DFT results

[RPBE] monoclinic Zr2CoP in P21/m, monoclinic, (010) surface, 3.6 Å thick film: density of states within about 0.2 eV of the Fermi energy = 0.996 states/eV per atom
[DFT (PBE)] CsCl-type IrAl, (110) surface, 6.3 Å thick film: density of states within about 0.2 eV of the Fermi energy = 0.509 states/eV per atom
[AM05] rock-salt ZrN in Fm-3m, cubic, (110) surface, 6.4 Å thick film: density of states within about 0.2 eV of the Fermi energy = 0.433 states/eV per atom
[DFT (r2SCAN)] Ti3MoN2 in Imm2, (100) surface, 6.2 Å film: density of states within about 0.2 eV of the Fermi energy = 0.712 states/eV per atom